## h-boron nitride (P63/mmc), Al–N complex (AlB–NB), at the measured lattice, charge +1, spin 1/2, about C1 symmetry, nucleus: B with 3 N at 1.43 to 1.47 Å, 2.48 Å from the atom with the most spin
HSE06 results
remark: in a test radical the isotropic part was over 25% off the all-electron value
isotropic ¹¹B hyperfine coupling a: -2.82 MHz
axial ¹¹B hyperfine coupling b (A∥ = a + 2b): -0.71 MHz